DFT results

## scheelite-type BaMoO4 (I41/a), +2.4% uniaxial strain along [100], other dimensions held
HSE06 results
calculated E_gap: 5.6 eV
experiment: unstrained BaMoO4 (scheelite, I41/a): optical gap 4.47 eV (powder, ball-milled 30 min at 850 rpm, crystallite size 27 nm, UV-Vis absorption)

## GaMn₂W (P4/mmm, tetragonal)
PBEsol results
DOS within ~0.4 eV of EF: 0.968 states/eV per atom
degree of spin polarisation around EF: -26.72 %
largest normal-mode wavenumber at the simulation cell's Brillouin-zone center: 287.2 cm-1
highest spin magnetic moment among all atomic sites: 0.336 μ_B

## Cd₄HgMgSe₅Te (Cm, monoclinic)
LMBJ results
calculated min. direct gap: 1.536 eV

## Ti2Sn (P63/mmc)
r2SCAN results
cell length a: 4.730 angstrom
unit-cell parameter c: 5.621 angstrom
mass density: 6.540 g/cm^3
avg. NN distance rNN: 2.757 angstrom
minimum distance from Sn to its nearest neighbors: 2.731 angstrom
d_max from Sn to its first coordination shell: 3.071 angstrom
experiment: a = 4.65 Å (hP6)